With r2SCAN+rVV10, we obtain for Bi₂VLu (space group #63) a cell volume per atom of 26 A^3/atom. With r2SCAN, we obtain for Ga₄Mn (space group #229) a density of 6.42 g cm⁻³, a decomposition energy ΔE_d (compound minus competing phases) of -36 meV atom⁻¹, an E_coh per atom of 3.06 eV/atom and a density of states at the Fermi energy of 0.22 per eV per atom. Calculations on UZnCaO₅ (space group #12) with r2SCAN yield a ΔE_f of -2.9 eV/atom. Calculations on Ir₃Co₈FeB₄ (space group #6) with r2SCAN yield a cell volume per atom of 10 A^3/atom. Calculations on ScBrCl (space group #186) with r2SCAN+rVV10 yield a ΔE_f of -2.0 eV/atom. Calculations on Fe3RuAl8 (space group P42/mnm) with r2SCAN yield an incompressibility of 137 GPa. With r2SCAN+rVV10, we obtain for RuWO5 (space group C2) a ΔE_f of -1.8 eV/atom. Calculations on CrIn₂O₃ (space group #147) with r2SCAN+U yield a cell volume per atom of 14 A^3/atom. With PBEsol, we obtain for CaLaNiN2 (space group I4mm) (remark: the magnetic order is undecided) a net magnetization of 0.2 μB/atom. Calculations on TaIn₂O₅ (space group #7) with r2SCAN yield a density of 7.43 g cm⁻³, a decomposition energy ΔE_d (compound minus competing phases) of 42 meV atom⁻¹ and an E_coh per atom of 5.69 eV/atom. Calculations on Co₅Mo₆Si₇ (310) (space group #12) (without spin polarization) with r2SCAN yield a surface energy γ of 2.6 J m-2. With HSE06, we obtain for Zr₂MgO₅ (space group #12) a theoretical minimum direct energy gap of 5.34 eV.